Task: estimate the r²SCAN+rVV10 result for the band of the antisymmetric deformation of CH3 bonded to C (4 modes per cell) at the reacting site after the step ZnEt2 → ZnEt* + Et* on bare ruthenium (0001) substrate (1.0 nm² supercell) (remark: such values missed their lab check in r2SCAN+rVV10; the product may have lower forms).
Answer: harmonic frequency ω of the band's lowest-frequency mode 1461 cm-1 and harmonic wavenumber of the highest mode in the band 1483 cm-1

Task: estimate the r²SCAN+rVV10 result for the band of the C-H stretch of CH3 bonded to N (mixed with the antisymmetric C-H stretch of CH3 bonded to N; the 2nd highest in wavenumber of 3 such; 5 modes per cell) at the reacting site after the step O-H* + Hf(NMe2)4 → O-Hf(NMe2)3* + HNMe2 on hydroxylated MgO(111), with 13.1 bridging OH per nm² (0.9 nm² cell) (remark: such values missed their lab check in r2SCAN+rVV10; the product may have lower forms).
Answer: harmonic frequency ω of the band's lowest-frequency mode 2924 cm-1 and harmonic wavenumber of the highest mode in the band 2941 cm-1

Task: estimate the r²SCAN+rVV10 result for the band of the bend of OH bonded to three Al (the highest in wavenumber of 4 such; 2 modes per cell) at the reacting site after the step O-H* + SiMe3(NMe2) → O-SiMe3* + HNMe2 on hydroxylated α-Al2O3(1-102), with 4.1 terminal OH and 4.1 bridging OH per nm² (1.2 nm² cell) (remark: such values missed their lab check in r2SCAN+rVV10; the product may have lower forms).
Answer: harmonic frequency ω of the band's lowest-frequency mode 1222 cm-1 and harmonic wavenumber of the highest mode in the band 1236 cm-1

Q: What does r²SCAN+rVV10 give for the band of the twist of CH2 bonded to C and N (mixed with the rock of CH3 bonded to C; wag of CH2 bonded to C and N; 6 modes per cell) at the reacting site after the step O-H* + Hf(NEt2)4 → O-Hf(NEt2)3* + HNEt2 on Q³ α-cristobalite SiO2(101) surface (4.9 SiOH nm⁻²) (1.6 nm² supercell) (remark: such values missed their lab check in r2SCAN+rVV10; the product may have lower forms)?
A: The harmonic frequency ω of the band's lowest-frequency mode is 1290 cm-1, the harmonic wavenumber of the highest mode in the band is 1355 cm-1, the harmonic frequency (E ⊥ surface) is 1314 cm-1 and the band position (harmonic, electric vector parallel to the surface) is 1322 cm-1.

Q: What does r²SCAN+rVV10 give for the band of the Zn-S stretch of SH bonded to Hf and Zn (mixed with the antisymmetric Hf-Cl stretch of Cl bonded to Hf; 2 modes per cell) at the reacting site after the step S-H* + HfCl4 → S-HfCl3* + HCl on zinc-blende ZnS(110), with one H2S for each top Zn, a third of them split into SH and H (1.2 nm² cell) (remark: the product may have lower forms)?
A: The harmonic frequency ω of the band's lowest-frequency mode is 302 cm-1 and the harmonic wavenumber of the highest mode in the band is 334 cm-1.